r2SCAN gives Y2HfPt4Ga3 [P-4m2] a distance between the nearest platinum and gallium atoms of 2.47 Å, a distance between the nearest hafnium and platinum atoms of 2.67 Å and a distance between the nearest yttrium and gallium atoms of 3.12 Å. r2SCAN predicts that NaSmP2S6 [#14] has a distance between the nearest phosphorus and sulfur atoms of 1.99 Å, a distance between the nearest samarium and sulfur atoms of 2.89 Å and a distance between the nearest sodium and sulfur atoms of 2.93 Å. r2SCAN predicts that La2Ni3Ge [#187] has a distance between the nearest nickel and germanium atoms of 2.38 Å, a d_NN(Ni–Ni) of 2.38 Å and a distance between the nearest lanthanum and nickel atoms of 3.11 Å. r2SCAN gives SrLaAuSi3 [#69] a d_NN(Si–Si) of 2.34 Å, a distance between the nearest gold and silicon atoms of 2.46 Å, a distance between the nearest lanthanum and silicon atoms of 3.22 Å and a distance between the nearest strontium and gold atoms of 3.31 Å. r2SCAN+rVV10 predicts that BaAgScTe3 [#63] has a distance between the nearest silver and tellurium atoms of 2.75 Å, a distance between the nearest scandium and tellurium atoms of 3.01 Å and a distance between the nearest barium and tellurium atoms of 3.46 Å. r2SCAN predicts that Ba2BiPuO6 [#12] has a distance between the nearest plutonium and oxygen atoms of 2.14 Å, a distance between the nearest bismuth and oxygen atoms of 2.33 Å and a distance between the nearest barium and oxygen atoms of 2.68 Å. r2SCAN predicts that LiCuF6 [#15] has a distance between the nearest copper and fluorine atoms of 1.76 Å and a distance between the nearest lithium and fluorine atoms of 1.98 Å. r2SCAN gives LiSr2ScSi2 [#72] a distance between the nearest scandium and silicon atoms of 2.72 Å, a distance between the nearest lithium and silicon atoms of 2.82 Å and a distance between the nearest strontium and silicon atoms of 3.26 Å. r2SCAN gives Chevrel phase TmMo6Se8 a distance between the nearest molybdenum and selenium atoms of 2.52 Å and a distance between the nearest thulium and selenium atoms of 2.76 Å. r2SCAN+rVV10 gives TiTeO3F2 [#11] a distance between the nearest titanium and oxygen atoms of 1.81 Å, a distance between the nearest titanium and fluorine atoms of 1.83 Å and a distance between the nearest tellurium and oxygen atoms of 1.88 Å. r2SCAN+rVV10 gives C16H24N2NiO14S2 [#2] a distance between the nearest nickel and oxygen atoms of 2.02 Å. r2SCAN gives HfTi2Ni2Pd2As4 [#6] a distance between the nearest nickel and arsenic atoms of 2.32 Å, a distance between the nearest palladium and arsenic atoms of 2.43 Å, a distance between the nearest hafnium and arsenic atoms of 2.58 Å and a distance between the nearest titanium and arsenic atoms of 2.59 Å. r2SCAN+rVV10 predicts that Cs2TlCa2Cl7 [#139] has a distance between the nearest calcium and chlorine atoms of 2.66 Å, a distance between the nearest cesium and chlorine atoms of 3.41 Å and a distance between the nearest thallium and chlorine atoms of 3.67 Å. r2SCAN predicts that La2Co2Zn15 [#166] has a d_NN(Co–Co) of 2.43 Å, a d_NN(Zn–Zn) of 2.49 Å and a distance between the nearest lanthanum and cobalt atoms of 3.18 Å. r2SCAN predicts that La2IrSn4 [#38] has a distance between the nearest iridium and tin atoms of 2.58 Å, a d_NN(Sn–Sn) of 2.95 Å and a distance between the nearest lanthanum and tin atoms of 3.32 Å. r2SCAN gives ordered Ti3In0.5Ga0.5 [#200] a d_NN(Ti–Ti) of 2.53 Å, a distance between the nearest titanium and gallium atoms of 2.87 Å and a distance between the nearest titanium and indium atoms of 2.89 Å. r2SCAN predicts that LaRh2Cu2B [#35] has a distance between the nearest rhodium and boron atoms of 2.11 Å, a distance between the nearest copper and boron atoms of 2.19 Å, a d_NN(Cu–Cu) of 2.52 Å, a distance between the nearest lanthanum and rhodium atoms of 3.05 Å and a distance between the nearest lanthanum and copper atoms of 3.09 Å. r2SCAN gives K3Al(PO4)2 [#12] a distance between the nearest phosphorus and oxygen atoms of 1.52 Å, a distance between the nearest aluminum and oxygen atoms of 1.91 Å and a distance between the nearest potassium and oxygen atoms of 2.63 Å. r2SCAN gives FePd5Ag2 [I4/mmm] a distance between the nearest iron and palladium atoms of 2.69 Å, a d_NN(Pd–Pd) of 2.69 Å and a d_NN(Ag–Ag) of 2.81 Å. r2SCAN gives Hf4PdCuP2 [#6] a distance between the nearest copper and phosphorus atoms of 2.34 Å, a distance between the nearest palladium and phosphorus atoms of 2.46 Å and a distance between the nearest hafnium and phosphorus atoms of 2.62 Å. r2SCAN+rVV10 gives Cs4AuI3 [Cmmm] a distance between the nearest cesium and gold atoms of 3.68 Å and a distance between the nearest cesium and iodine atoms of 3.78 Å. r2SCAN gives NiCuSn2 [#164] a distance between the nearest nickel and copper atoms of 2.53 Å and a distance between the nearest nickel and tin atoms of 2.60 Å. r2SCAN predicts that TlCuPS3 [#14] has a distance between the nearest phosphorus and sulfur atoms of 2.02 Å, a distance between the nearest copper and sulfur atoms of 2.20 Å and a distance between the nearest thallium and sulfur atoms of 3.17 Å. r2SCAN predicts that DyNi4Si [Cmmm] has a distance between the nearest nickel and silicon atoms of 2.34 Å and a distance between the nearest dysprosium and nickel atoms of 2.76 Å.